antiperovskite InLa3N, neutral La vacancy, vs. pure elements, 40 atoms/cell / DFT (r2SCAN) (remark: doubtful) / E_f 2.08 eV
CrHfN3Ti [P3m1], neutral Hf vacancy, vs. pure elements, 24 atoms/cell / hybrid DFT (HSE06) (remark: not the ground state; doubtful: it includes the strain energy of another functional's geometry) / E_f 1.94 eV
MnNiCu2 [P4/mmm], neutral H interstitial, 32-atom cell, from the pure elements / PET-OMat-S (machine-learned potential) / E_f 0.16 eV
Hf4S8Te2Zr [P3m1], neutral Zr-on-Hf antisite defect (site 4 of 4), vs. pure elements, 45 atoms/cell / OFR2 (remark: doubtful: it includes the strain energy of another functional's geometry) / E_f -0.09 eV
Al4AsIn2Sb5 [P1], neutral Sb-on-In antisite defect (next to 1 As and 3 Sb), vs. pure elements, 24 atoms/cell / DFT (LDA) (remark: doubtful: it includes the strain energy of another functional's geometry) / E_f 1.26 eV
CaPbS4Sr2 [P2/m], neutral Pb-on-Ca antisite defect, vs. pure elements, 32 atoms/cell / hybrid DFT (HSE06) / E_f 3.50 eV
NbS10Sn3Ti [P3m1], neutral S-on-Sn antisite defect (site 1 of 3), vs. pure elements, 45 atoms/cell / MACE-MPA-0 (machine-learned potential) (remark: doubtful: it includes the strain energy of another functional's geometry) / E_f 2.86 eV
La2PtSi2 [C2/m], neutral interstitial H atom, vs. pure elements, 30 atoms/cell / hybrid DFT (HSE06) (remark: doubtful: it includes the strain energy of another functional's geometry) / E_f -0.67 eV
BiIn2SbTe6, neutral Te vacancy (site 5 of 6) in a sheet, 20-atom cell, from the pure elements / DFT-PBEsol / E_f 1.05 eV
Hf2NbS10Zr2 [P-3m1], neutral Hf vacancy, vs. pure elements, 45 atoms/cell / HSE06+D3(BJ) (remark: doubtful: it includes the strain energy of another functional's geometry) / E_f 7.54 eV
Ca5Pd2Ge [Fmmm], neutral Ca-on-Pd antisite (site 2 of 2), 32-atom cell, from the pure elements / hybrid DFT (HSE06) (remark: doubtful: it includes the strain energy of another functional's geometry) / E_f 3.87 eV
LuNOV [P4/mmm], neutral O vacancy, vs. pure elements, 32 atoms/cell / DFT (r2SCAN) / E_f 5.94 eV
Ti3SiCN [P-3m1], neutral B interstitial, 48-atom cell, from the pure elements / PET-OMat-S (machine-learned potential) / E_f 0.44 eV
Au3Ir3La8Rh [R-3m], neutral Ir vacancy, vs. pure elements, 30 atoms/cell / MS0 (remark: doubtful: it includes the strain energy of another functional's geometry) / E_f 1.18 eV
Ca3S8Sc3Zn [R-3m], neutral native S interstitial, vs. pure elements, 60 atoms/cell / PET-OMAD-S (machine-learned potential) / E_f 1.01 eV
C3HfTi5 [C2/m], neutral C vacancy (site 2 of 4), vs. pure elements, 36 atoms/cell / mBEEF (remark: doubtful: it includes the strain energy of another functional's geometry) / E_f 2.64 eV
As2Hf6Mn [P31m], neutral Hf vacancy (14-fold site), vs. pure elements, 27 atoms/cell / hybrid DFT (HSE06) (remark: doubtful: it includes the strain energy of another functional's geometry) / E_f 1.62 eV
Hf2S2Se4Ti [P-3m1], neutral Ti-on-Hf antisite defect, vs. pure elements, 36 atoms/cell / HSE06+D3(BJ) (remark: doubtful: it includes the strain energy of another functional's geometry) / E_f 0.89 eV
Ni4P2Ta [P42/mnm], neutral P vacancy, vs. pure elements, 28 atoms/cell / DFT (r2SCAN) / E_f 3.45 eV
SrPd2SiAs [I4mm], neutral Pd interstitial, 25-atom cell, from the pure elements / DFT (r2SCAN) / E_f 1.68 eV
Cs2AuCdO [P-1], neutral Au-on-Cd antisite, 30-atom cell, from the pure elements / DFT-PBEsol / E_f 0.41 eV
Hf3Ta2S3Se7 [P3m1], neutral S vacancy (site 1 of 3), 45-atom cell, from the pure elements / optB88-vdW (remark: doubtful: it includes the strain energy of another functional's geometry) / E_f 3.37 eV
Fr2Ni3S4 [Fmmm], neutral Fr vacancy, vs. pure elements, 36 atoms/cell / r2SCAN+rVV10 / E_f 2.86 eV
PtY2Zn5 [P21/m], neutral Zn vacancy (7-fold site), vs. pure elements, 32 atoms/cell / SOGGA11 (remark: doubtful: it includes the strain energy of another functional's geometry) / E_f 1.21 eV
HfNb2TiO8 [Pmm2], neutral Nb vacancy (site 1 of 2), 24-atom cell, from the pure elements / DFT (r2SCAN) / E_f 4.61 eV
MgPd9Zr2 [P4/mmm], neutral Zr-on-Pd antisite defect (site 3 of 4), vs. pure elements, 24 atoms/cell / r2SCAN+SOC (remark: doubtful: it includes the strain energy of another functional's geometry) / E_f 1.82 eV
Bi4MgO8 [P-1], neutral Bi vacancy (site 1 of 3), vs. pure elements, 26 atoms/cell / vdW-DF-cx (remark: doubtful: it includes the strain energy of another functional's geometry) / E_f 5.99 eV
P3S4Sc8 [C2/m], neutral Sc vacancy (next to 3 P and 3 S), vs. pure elements, 30 atoms/cell / OFR2 (remark: doubtful: it includes the strain energy of another functional's geometry) / E_f 3.03 eV
Ag4CaPd2 [I4/mmm], neutral native Ag interstitial, vs. pure elements, 28 atoms/cell / optB86b-vdW (remark: doubtful: it includes the strain energy of another functional's geometry) / E_f 2.51 eV
CFe2PSc [Cmcm], neutral Fe vacancy, vs. pure elements, 30 atoms/cell / DFT (LDA) (remark: doubtful: it includes the strain energy of another functional's geometry) / E_f 2.94 eV
As2BiS3Y6 [P-1], neutral As-on-S antisite defect (site 1 of 2), vs. pure elements, 36 atoms/cell / optB88-vdW (remark: doubtful: it includes the strain energy of another functional's geometry) / E_f 1.22 eV
AgCa2F8La [I4/mmm], neutral Ca vacancy, vs. pure elements, 24 atoms/cell / PET-OMat-S (machine-learned potential) / E_f 10.03 eV